Relaxed structures from a DFT study of the etch step (*N)2(*NH)SiF + HF(g) + H2O(g) → (*N)2SiF2···*NH2 + H2O(g) (HF adding across the Si-N back bond (to *NH), with H2O as the proton's relay) on amorphous Si3N4 with 4.3 F and 4.3 NH per nm²

They can include metastable forms, forms that only their symmetry keeps from distorting, and reference structures, such as a clean host or a free molecule. Many lattices were held, and may come from another functional. Learned potentials proposed many of the starting structures, and made any amorphous part.

A slab (6 F, 21 H, 41 N, 1 O and 31 Si atoms), relaxed in r2SCAN+rVV10 with the first 39 atoms held:
100
Lattice="10.7284 0 0 0.5929 10.8538 0 0 0 25" pbc="T T F"
H 2.188 4.547 6
H 5.754 2.33 6.18
H 10.494 4.261 6.169
H 3.997 7.335 6.398
H 6.981 8.052 6.418
H 3.483 2.948 6.589
H 6.258 10.457 6.727
H 5.228 4.859 6.786
Si 1.007 4.577 6.898
H 1.956 8.568 7.009
H 10.335 1.802 7.179
N 3.734 6.919 7.282
Si 5.192 1.868 7.478
N 3.711 2.662 7.536
N 8.811 6.255 7.483
H 2.967 10.382 7.474
N 5.474 0.144 7.553
H 8.732 0.884 7.606
H 11.187 8.916 7.608
N 0.959 6.191 7.706
Si 7.428 7.49 7.714
N 8.138 0.096 7.828
Si 4.791 5.75 7.882
Si 2.231 7.385 7.867
N 10.335 8.554 8.019
N 1.193 3.546 8.275
Si 10.277 6.88 8.401
N 3.258 10.443 8.433
Si 10.619 2.415 8.501
N 6.178 6.616 8.522
Si 6.697 0.455 8.707
N 6.376 2.136 8.839
Si 2.889 3.427 8.774
Si 9.291 9.658 8.783
Si 8.696 4.95 8.914
N 7.897 8.588 8.904
N 9.094 3.269 8.985
N 3.942 4.813 9.137
N 2.371 7.853 9.543
Si 2.269 0.799 9.618
N 0.545 1.139 9.561
Si 3.483 9.262 9.637
Si 7.494 3.035 9.814
N 9.795 5.961 9.793
N 7.268 4.74 9.881
N 3.084 2.271 10.005
N 4.979 8.639 10.027
Si 6.638 8.917 10.035
Si 6.417 6.2 10.212
N 7.102 10.532 10.339
N 9.642 10.519 10.31
Si 3.922 5.098 10.827
N 3.427 10.565 10.81
Si 10.526 0.251 10.886
Si 1.955 7.075 11.113
N 7.05 7.58 11.069
N 5.005 6.293 11.239
N 2.293 5.342 11.281
N 7.792 2.456 11.42
Si 10.015 5.759 11.462
Si 8.423 10.331 11.514
Si 3.659 2.459 11.633
N 4.644 3.806 11.642
Si 4.694 7.946 11.639
N 0.96 9.677 11.613
N 10.491 4.112 11.834
N 11.097 7.058 11.752
N 3.028 8.001 12.147
N 4.747 1.272 12.221
N 10.482 1.358 12.25
Si 9.424 2.742 12.215
Si 1.427 4.248 12.345
Si 4.379 10.708 12.266
Si 10.629 8.574 12.441
N 8.95 8.856 12.357
Si 6.468 1.738 12.487
N 8.701 6.024 12.532
Si 7.913 7.513 12.509
N 2.207 2.714 12.57
H 4.991 4.095 12.552
N 5.274 9.277 12.617
N 7.382 0.382 12.886
Si 2.128 9.364 12.857
Si 1.277 1.395 13.19
H 8.646 5.427 13.348
N 2.927 10.846 13.308
H 5.59 9.149 13.572
F 6.324 2.779 13.687
F 8.992 3.017 13.743
F 1.395 4.936 13.787
F 7.009 7.544 13.822
H 7.901 10.703 13.757
N 0.851 8.809 13.881
H 0.94 8.135 14.629
F 0.785 1.753 14.665
H 8.845 1.726 15.236
F 7.962 10.049 15.419
H 9.925 0.783 15.742
H 8.626 10.731 15.655
O 8.995 1.007 15.868

A slab (6 F, 21 H, 41 N, 1 O and 31 Si atoms), relaxed in r2SCAN+rVV10 with the first 39 atoms held:
100
Lattice="10.7284 0 0 0.5929 10.8538 0 0 0 25" pbc="T T F"
H 2.188 4.547 6
H 5.754 2.33 6.18
H 10.494 4.261 6.169
H 3.997 7.335 6.398
H 6.981 8.052 6.418
H 3.483 2.948 6.589
H 6.258 10.457 6.727
H 5.228 4.859 6.786
Si 1.007 4.577 6.898
H 1.956 8.568 7.009
H 10.335 1.802 7.179
N 3.734 6.919 7.282
Si 5.192 1.868 7.478
N 3.711 2.662 7.536
N 8.811 6.255 7.483
H 2.967 10.382 7.474
N 5.474 0.144 7.553
H 8.732 0.884 7.606
H 11.187 8.916 7.608
N 0.959 6.191 7.706
Si 7.428 7.49 7.714
N 8.138 0.096 7.828
Si 4.791 5.75 7.882
Si 2.231 7.385 7.867
N 10.335 8.554 8.019
N 1.193 3.546 8.275
Si 10.277 6.88 8.401
N 3.258 10.443 8.433
Si 10.619 2.415 8.501
N 6.178 6.616 8.522
Si 6.697 0.455 8.707
N 6.376 2.136 8.839
Si 2.889 3.427 8.774
Si 9.291 9.658 8.783
Si 8.696 4.95 8.914
N 7.897 8.588 8.904
N 9.094 3.269 8.985
N 3.942 4.813 9.137
N 2.371 7.853 9.543
Si 2.267 0.798 9.62
N 0.543 1.138 9.56
Si 3.485 9.262 9.636
Si 7.495 3.034 9.817
N 9.794 5.962 9.792
N 7.268 4.741 9.882
N 3.083 2.269 10.005
N 4.98 8.638 10.027
Si 6.639 8.918 10.035
Si 6.419 6.2 10.212
N 7.101 10.532 10.34
N 9.64 10.513 10.313
Si 3.926 5.094 10.827
N 3.423 10.561 10.813
Si 10.519 0.259 10.887
Si 1.961 7.066 11.105
N 7.048 7.582 11.073
N 5.007 6.292 11.239
N 2.297 5.337 11.276
N 7.792 2.455 11.42
Si 10.016 5.751 11.46
Si 8.419 10.333 11.521
Si 3.66 2.457 11.633
N 4.646 3.803 11.639
Si 4.7 7.944 11.639
N 0.952 9.684 11.623
N 11.103 7.051 11.744
N 10.496 4.109 11.827
N 3.028 7.996 12.143
N 4.746 1.27 12.223
Si 9.419 2.745 12.23
N 10.48 1.359 12.251
Si 1.428 4.246 12.343
Si 4.379 10.709 12.271
Si 10.63 8.562 12.419
N 8.954 8.852 12.364
Si 6.471 1.742 12.493
H 5 4.087 12.548
N 8.71 6.024 12.534
Si 7.914 7.509 12.512
N 2.208 2.714 12.571
N 5.267 9.275 12.621
Si 2.136 9.361 12.84
N 7.373 0.379 12.888
Si 1.273 1.401 13.192
H 8.63 5.407 13.333
N 2.918 10.844 13.31
H 5.61 9.154 13.569
F 6.312 2.793 13.679
F 8.988 3.032 13.739
F 1.399 4.945 13.78
F 7.002 7.532 13.818
H 7.913 10.733 13.783
N 0.863 8.768 13.884
H 1.013 7.992 14.521
F 0.775 1.76 14.662
H 10.8 9.961 15.054
F 7.913 10.006 15.359
H 9.964 0.557 15.577
H 8.864 10.222 15.55
O 10.283 10.494 15.706

A slab (6 F, 21 H, 41 N, 1 O and 31 Si atoms), relaxed in r2SCAN+rVV10 with the first 39 atoms held:
100
Lattice="10.7284 0 0 0.5929 10.8538 0 0 0 25" pbc="T T F"
H 2.188 4.547 6
H 5.754 2.33 6.18
H 10.494 4.261 6.169
H 3.997 7.335 6.398
H 6.981 8.052 6.418
H 3.483 2.948 6.589
H 6.258 10.457 6.727
H 5.228 4.859 6.786
Si 1.007 4.577 6.898
H 1.956 8.568 7.009
H 10.335 1.802 7.179
N 3.734 6.919 7.282
Si 5.192 1.868 7.478
N 3.711 2.662 7.536
N 8.811 6.255 7.483
H 2.967 10.382 7.474
N 5.474 0.144 7.553
H 8.732 0.884 7.606
H 11.187 8.916 7.608
N 0.959 6.191 7.706
Si 7.428 7.49 7.714
N 8.138 0.096 7.828
Si 4.791 5.75 7.882
Si 2.231 7.385 7.867
N 10.335 8.554 8.019
N 1.193 3.546 8.275
Si 10.277 6.88 8.401
N 3.258 10.443 8.433
Si 10.619 2.415 8.501
N 6.178 6.616 8.522
Si 6.697 0.455 8.707
N 6.376 2.136 8.839
Si 2.889 3.427 8.774
Si 9.291 9.658 8.783
Si 8.696 4.95 8.914
N 7.897 8.588 8.904
N 9.094 3.269 8.985
N 3.942 4.813 9.137
N 2.371 7.853 9.543
Si 2.269 0.799 9.618
N 0.545 1.139 9.559
Si 3.483 9.262 9.637
Si 7.495 3.035 9.814
N 9.795 5.961 9.793
N 7.268 4.74 9.881
N 3.084 2.271 10.005
N 4.979 8.639 10.027
Si 6.638 8.917 10.034
Si 6.417 6.2 10.212
N 7.101 10.532 10.338
N 9.642 10.519 10.31
Si 3.921 5.098 10.827
N 3.427 10.565 10.81
Si 10.525 0.252 10.885
Si 1.955 7.076 11.113
N 7.049 7.58 11.069
N 5.005 6.293 11.239
N 2.293 5.342 11.281
N 7.793 2.456 11.42
Si 10.014 5.759 11.463
Si 8.422 10.333 11.514
Si 3.659 2.459 11.633
N 4.643 3.807 11.642
Si 4.694 7.946 11.639
N 0.959 9.678 11.613
N 10.49 4.112 11.837
N 11.097 7.058 11.753
N 3.028 8.001 12.148
N 4.747 1.272 12.221
N 10.483 1.358 12.248
Si 9.425 2.741 12.218
Si 1.427 4.249 12.346
Si 4.38 10.708 12.266
Si 10.628 8.575 12.44
N 8.948 8.857 12.359
Si 6.468 1.74 12.486
N 8.701 6.025 12.533
Si 7.912 7.513 12.509
N 2.207 2.714 12.571
H 4.99 4.095 12.552
N 5.274 9.277 12.617
N 7.381 0.384 12.885
Si 2.128 9.365 12.856
Si 1.277 1.395 13.19
H 8.642 5.425 13.346
N 2.927 10.846 13.307
H 5.586 9.15 13.575
F 6.322 2.783 13.685
F 8.994 3.005 13.747
H 7.869 10.697 13.748
F 1.396 4.938 13.787
F 7.006 7.541 13.821
N 0.849 8.812 13.882
H 0.944 8.13 14.623
F 0.781 1.748 14.663
H 8.906 1.631 15.23
F 7.824 10.063 15.416
H 8.537 10.697 15.642
H 9.905 0.564 15.665
O 9.008 0.881 15.834

A slab (6 F, 21 H, 41 N, 1 O and 31 Si atoms), relaxed in r2SCAN+rVV10 with the first 39 atoms held:
100
Lattice="10.7284 0 0 0.5929 10.8538 0 0 0 25" pbc="T T F"
H 2.188 4.547 6
H 5.754 2.33 6.18
H 10.494 4.261 6.169
H 3.997 7.335 6.398
H 6.981 8.052 6.418
H 3.483 2.948 6.589
H 6.258 10.457 6.727
H 5.228 4.859 6.786
Si 1.007 4.577 6.898
H 1.956 8.568 7.009
H 10.335 1.802 7.179
N 3.734 6.919 7.282
Si 5.192 1.868 7.478
N 3.711 2.662 7.536
N 8.811 6.255 7.483
H 2.967 10.382 7.474
N 5.474 0.144 7.553
H 8.732 0.884 7.606
H 11.187 8.916 7.608
N 0.959 6.191 7.706
Si 7.428 7.49 7.714
N 8.138 0.096 7.828
Si 4.791 5.75 7.882
Si 2.231 7.385 7.867
N 10.335 8.554 8.019
N 1.193 3.546 8.275
Si 10.277 6.88 8.401
N 3.258 10.443 8.433
Si 10.619 2.415 8.501
N 6.178 6.616 8.522
Si 6.697 0.455 8.707
N 6.376 2.136 8.839
Si 2.889 3.427 8.774
Si 9.291 9.658 8.783
Si 8.696 4.95 8.914
N 7.897 8.588 8.904
N 9.094 3.269 8.985
N 3.942 4.813 9.137
N 2.371 7.853 9.543
Si 2.267 0.797 9.62
N 0.542 1.138 9.56
Si 3.485 9.262 9.636
Si 7.495 3.034 9.817
N 9.795 5.962 9.792
N 7.269 4.741 9.882
N 3.082 2.269 10.005
N 4.98 8.638 10.028
Si 6.639 8.918 10.036
Si 6.419 6.2 10.212
N 7.101 10.532 10.34
N 9.64 10.513 10.314
Si 3.926 5.095 10.827
N 3.423 10.561 10.813
Si 10.518 0.26 10.887
Si 1.961 7.066 11.105
N 7.051 7.581 11.072
N 5.007 6.292 11.24
N 2.297 5.337 11.278
N 7.791 2.455 11.42
Si 10.016 5.751 11.46
Si 8.419 10.333 11.521
Si 3.66 2.457 11.634
N 4.645 3.804 11.64
Si 4.698 7.945 11.641
N 0.951 9.685 11.624
N 11.103 7.051 11.744
N 10.496 4.109 11.828
N 3.027 7.995 12.145
N 4.745 1.27 12.224
Si 9.419 2.745 12.231
N 10.48 1.36 12.25
Si 1.427 4.246 12.343
Si 4.379 10.709 12.271
Si 10.629 8.561 12.419
N 8.953 8.853 12.366
Si 6.471 1.741 12.494
H 5.001 4.087 12.548
N 8.71 6.024 12.535
Si 7.914 7.508 12.512
N 2.208 2.713 12.572
N 5.267 9.275 12.622
Si 2.135 9.361 12.841
N 7.373 0.379 12.889
Si 1.272 1.4 13.193
H 8.633 5.407 13.335
N 2.918 10.843 13.31
H 5.607 9.154 13.57
F 6.312 2.792 13.68
F 8.989 3.034 13.739
F 1.398 4.944 13.78
F 7.003 7.533 13.819
H 7.914 10.732 13.784
N 0.861 8.767 13.884
H 1.014 7.987 14.516
F 0.775 1.756 14.663
H 10.804 9.947 15.063
F 7.913 10.009 15.364
H 9.969 0.533 15.617
H 8.866 10.212 15.559
O 10.287 10.468 15.725
